compound & case & functional & remark & ¹⁷O QCC (C_Q) [MHz] \\
\hline
amorphous InGaZnO4 (cooled at 3 K/ps) & O atom (bonded to 1 In, 1 Ga and 1 Zn; 3.83 Å from the defect) at interstitial H (charge -1; as a hydroxyl; nearest metals Ga at 2.3 Å, Zn at 2.5 Å, Zn at 2.6 Å, In at 3.0 Å and Zn at 3.1 Å) & LAK on r2SCAN geometries & such values missed their lab check; a learned potential made the glass; it may ionize in a larger cell; metals trap two of the electrons, and in HSE06 such forms are almost never as stable as charge +1 & 5.42 \\